Computed values

monoclinic HfO$_{2}$, La replacing Hf paired with Si replacing Hf (LaHf–SiHf), charge 0, spin 1/2, about C1 symmetry, nucleus: O with 1 O at 2.10 Å and 3 Hf at 2.11 to 2.17 Å, with the most spin by HSE06 (remark: a lower, rearranged state exists) => smallest-magnitude principal value of the ¹⁷O hyperfine tensor 12.3 MHz, oxygen-17 hyperfine interaction tensor eigenvalue with the middle absolute value 12.9 MHz, ¹⁷O HFC principal value A$_{ii}$ (greatest in magnitude) -253 MHz, core correction A$_{1c}$ to the ¹⁷O Fermi-contact hyperfine coupling 75.8 MHz
alpha-Al2O3 (R-3c), Hf on Al's site next to Y on Al's site, charge 0, spin 1/2, about C3 symmetry, nucleus: O with 4 Al at 1.86 to 1.99 Å, 3.42 Å from the atom with the most spin, mean of 3 alike by HSE06 => smallest-magnitude principal value of the ¹⁷O hyperfine tensor -2.08 MHz, oxygen-17 hyperfine interaction tensor eigenvalue with the middle absolute value -2.13 MHz, ¹⁷O HFC principal value A$_{ii}$ (greatest in magnitude) -3.48 MHz, core correction A$_{1c}$ to the ¹⁷O Fermi-contact hyperfine coupling 0.16 MHz
m-ZrO$_{2}$, Mg replacing Zr paired with Si replacing Zr (MgZr–SiZr), charge -1, spin 1/2, about C1 symmetry, nucleus: O with 2 Zr at 2.09 to 2.15 Å, with the most spin by HSE06 (remark: this charge is never the stable one) => smallest-magnitude principal value of the ¹⁷O hyperfine tensor 78.6 MHz, oxygen-17 hyperfine interaction tensor eigenvalue with the middle absolute value 81.0 MHz, ¹⁷O HFC principal value A$_{ii}$ (greatest in magnitude) -302 MHz, core correction A$_{1c}$ to the ¹⁷O Fermi-contact hyperfine coupling 109 MHz